DFT results

GaN(10-10) slab with each top Ga terminated by a single NH2 and each top N by a single H, Ga atom (in CH5GaN; bonded to N and C, and to 2 N of the surface) of the adsorbed product of the step N-GaMe2* + NH3 → N-GaMe(NH2)* + CH4 (earlier: GaMe3 binds at N-H and loses Me as CH4), θ = 1.01 nm⁻² by r2SCAN+rVV10 (remark: the product may have lower forms) -> gallium–nitrogen bond length 1.92 Å, gallium–carbon bond length 1.98 Å, distance from Ga to the nearest surface N atom 1.97 Å, longest Ga–N bond length to the surface 1.99 Å, vertical offset Δz from the highest non-H atom of the pre-adsorption surface 0.2 Å